{"formula": "NpP2", "sg": "P4/nmm", "xc": "DFT-PBEsol", "lowest optical phonon at the zone centre (negative if imaginary) [cm⁻¹]": 77.42}
{"formula": "Nb2FeSe6", "sg": "C2/m", "xc": "rVV10", "density [g/cm³]": 5.854, "mean distance to the nearest neighbour [Å]": 2.518, "lattice constant a [Å]": 12.79, "lattice constant b [Å]": 3.423, "lattice constant c [Å]": 10.54, "β of the conventional cell [°]": 118.5}
{"formula": "InGaAlSb3", "sg": "Cm", "case": "+3% uniaxial strain along [001], other dimensions held", "xc": "GW (G₀W₀@r2SCAN)", "calculated band gap [eV]": 0.9}
{"formula": "Zn5Be2Se2Te5", "sg": "R3m", "xc": "PET-OMat-S (machine-learned potential)", "energy of formation [eV per atom]": -0.5}
{"formula": "Pd2CeCaAs2", "sg": "P-3m1", "xc": "DFT-PBEsol", "energy of formation [eV per atom]": -1.1}
{"formula": "GaCu2Mn", "sg": "P4/mmm", "xc": "DFT (LDA)", "remark": "not the ground state; doubtful: it relaxed to a cell whose proportions differ from the given one's by over 8%", "net moment [μB per atom]": 0.5}
{"formula": "Al6Hf10N", "sg": "P-31m", "case": "keeping the Hf10Ga6N lattice", "xc": "DFT-r2SCAN", "density of states within about 0.4 eV of the Fermi level [states/eV per atom]": 0.648}
{"formula": "W2TaB4", "sg": "Immm", "xc": "DFT-PBEsol", "density of states within about 0.2 eV of the Fermi level [states/eV per atom]": 0.306, "shear modulus (Hill average) [GPa]": 216.9, "Young's modulus (Hill average) [GPa]": 538.2, "Poisson's ratio (Hill average)": 0.241, "longitudinal speed of sound in a polycrystal [km/s]": 6.639, "transverse speed of sound in a polycrystal [km/s]": 3.880}
{"formula": "titanium monoboride", "sg": "Pnma", "case": "+1.2% (010) biaxial strain", "xc": "CHGNet 0.3.0 (machine-learned potential)", "energy relative to the unstrained cell [meV/atom]": 2.223, "mean in-plane stress, positive in tension [GPa]": 2.683}
{"formula": "rocksaline MoMgN2", "case": "under biaxial strain of +3% in the (0001) plane, other dimensions fixed", "xc": "DFT-PBEsol", "remark": "doubtful: the gap is so narrow that the bands may be inverted", "mean electron mass [electron masses]": 0.55}
{"formula": "Tl2SrZn2S4", "sg": "C2/m", "xc": "RS-DDH", "calculated band gap [eV]": 2.8}
{"formula": "Al4Fe5Mn", "sg": "P4/mmm", "xc": "WC", "remark": "doubtful: it includes the strain energy of another functional's geometry", "energy of formation [eV per atom]": -0.3}
{"formula": "SnAsS3", "sg": "R-3", "case": "keeping the SnPS3 lattice", "xc": "rev-vdW-DF2", "mean electron mass [electron masses]": 0.41}
{"formula": "Ag3PSe4", "sg": "P-43m", "xc": "DFT-PBEsol", "remark": "without LO-TO splitting", "top optical phonon [cm⁻¹]": 347}
{"formula": "W3NbSe6Te2", "sg": "P-6m2", "case": "uniaxial strain ∥ [1-100]: -1.6%", "xc": "HSE06+D3(BJ)", "calculated band gap [eV]": 0.0}
{"formula": "SrCaAu2In2", "sg": "P-3m1", "xc": "DFT-PBEsol", "volume [Å³ per atom]": 25}